We ran OFR2 on a neutral Si-on-Sn antisite in SnSi5 [Cmc21] (36-atom cell) and found that its DOS within ~0.4 eV of EF is 0.052 states/eV per atom.
When Nb substituting for Ti in TiCo4Au [F-43m] (1 in 4) is calculated with r2SCAN-L (remark: doubtful), the DOS within ~0.4 eV of EF is 1.147 states/eV per atom, the spin polarization ratio near the Fermi energy is -59.67 %, the total spin magnetic moment of the cell is 20.39 μ_B and the highest spin magnetic moment among all atomic sites is 1.550 μ_B.